First-principles data

[harmonic transition-state theory on rev-vdW-DF2] CNH* → CN* + H* on the Al-terminated NiAl(100) surface (remark: this method missed its lab check on barriers): log10 of the forward rate constant in s⁻¹ at 200 °C = -2.2, log10 of the forward rate constant in s⁻¹ at 300 °C = 0.6, log10 of the forward rate constant in s⁻¹ at 400 °C = 2.6, log10 of the reverse reaction rate per site in s⁻¹ at unit coverages and 300 °C = -0.2
[harmonic transition-state theory on rev-vdW-DF2] SiH3N(CH3)2(ad) → SiH2N(CH3)2(ad) + H(ad) on Co/Si-terminated CoSi(100) precovered with CH2CHCH2 at 3.4 × 10¹⁴ cm⁻², cell cross-section 1.17 nm^2 (remark: this method missed its lab check on clean surfaces' barriers; an adsorbed state may be short-lived; it may split as it lands; the barrier may be too high, as the path starts above the reactants' lowest state; the layer rearranges into a higher form than its reference, and a lower one may exist; may be too fast, as any rise to the separated fragments isn't counted): log10 of the forward rate constant in s⁻¹ at 200 °C = 8.8, log10 of the forward rate constant in s⁻¹ at 300 °C = 9.4, log10 of the forward rate constant in s⁻¹ at 400 °C = 9.9
[harmonic transition-state theory on optB88-vdW//rev-vdW-DF2] reaction Cu(dmap)2* → Cu(CH3N(CH3)CH2CH(CH2)O)(dmap)* + H* on Al-terminated θ-CuAl2(001) precovered with 16.4 H per nm², 1.83 nm² cell, dmap: 1-dimethylamino-2-propoxide (remark: the same calculation in rev-vdW-DF2 missed its lab check on clean surfaces' barriers; the surface itself rearranges; a bond is so stretched that an adsorbate may be little more than its pieces; the layer rearranges into a higher form than its reference, and a lower one may exist; an adsorbed state may be short-lived; it may split as it lands; the barrier may be far too high, as the path may not begin at the reactant's lowest pose; may include a further rebuilding of the surface; may be too fast, as any rise to the separated fragments isn't counted): log10 of the forward rate constant in s⁻¹ at 200 °C = -21.0, log10 of the forward rate constant in s⁻¹ at 300 °C = -14.9, log10 of the forward rate constant in s⁻¹ at 400 °C = -10.6
[harmonic transition-state theory on r²SCAN+rVV10//rev-vdW-DF2] elementary step N2O* → N2* + O* on CH2CHCH2-covered Ir(111) with 2.9 preadsorbed CH2CHCH2 per nm², cell cross-section 1.03 nm^2 (remark: the same calculation in rev-vdW-DF2 missed its lab check on clean surfaces' barriers): log10 of the forward rate constant in s⁻¹ at 200 °C = 12.7, log10 of the forward rate constant in s⁻¹ at 300 °C = 12.8, log10 of the forward rate constant in s⁻¹ at 400 °C = 12.8, log10 of the reverse reaction rate per site in s⁻¹ at unit coverages and 300 °C = -5.8, log10 of the reactive uptake coefficient at 300 °C, excluding site blocking by the layer = 0.0
[harmonic transition-state theory on RPBE//rev-vdW-DF2] surface reaction Hf(NH2)F4* + H* ⟶ Hf(NH2)F3* + HF* on the Hf/N-terminated HfN(100) slab (remark: a much lower path may exist; the path's real top is probably higher; probably too high; only an estimate, as no saddle converged; a reactant or product has no intact minimum): log10 of the forward rate constant in s⁻¹ at 200 °C, per site at unit coverages = -32.4, log10 of the forward rate constant in s⁻¹ at 300 °C, per site at unit coverages = -24.3, log10 of the forward rate constant in s⁻¹ at 400 °C, per site at unit coverages = -18.6
[harmonic transition-state theory on optB88-vdW//rev-vdW-DF2] reaction Al(acac)(CH3)2* → Al(acac)(CH3)* + CH3* on Al/Ru-terminated RuAl(110), acac: acetylacetonate (remark: the same calculation in rev-vdW-DF2 missed its lab check on barriers): log10 of the forward rate constant in s⁻¹ at 200 °C = 12.1, log10 of the forward rate constant in s⁻¹ at 300 °C = 12.2, log10 of the forward rate constant in s⁻¹ at 400 °C = 12.2, log10 of the reverse reaction rate per site in s⁻¹ at unit coverages and 300 °C = 11.8, log10 of the reaction probability per incident gas molecule at 300 °C = 0.0
[harmonic transition-state theory on r²SCAN+rVV10//rev-vdW-DF2] HCOOH* → HCOO* + H* step on ruthenium(10-15) carrying 1.2 preadsorbed 1,3-cyclohexadiene (chd) molecules per nm², 1.69 nm² cell, chd: 1,3-cyclohexadiene (remark: the same calculation in rev-vdW-DF2 missed its lab check on clean surfaces' barriers): log10 of the forward rate constant in s⁻¹ at 200 °C = 10.8, log10 of the forward rate constant in s⁻¹ at 300 °C = 11.3, log10 of the forward rate constant in s⁻¹ at 400 °C = 11.7, log10 of the reverse reaction rate per site in s⁻¹ at unit coverages and 300 °C = -1.3
[harmonic transition-state theory on r²SCAN+rVV10//rev-vdW-DF2] the reaction Si3H8* → SiH3SiHSiH3* + H* on Si-terminated IrSi(011) (axes b < a < c) precovered with 8.9 Cl per nm², 1.57 nm² cell (remark: the same calculation in rev-vdW-DF2 missed its lab check on clean surfaces' barriers): log10 of the forward rate constant in s⁻¹ at 200 °C = 3.3, log10 of the forward rate constant in s⁻¹ at 300 °C = 4.4, log10 of the forward rate constant in s⁻¹ at 400 °C = 5.2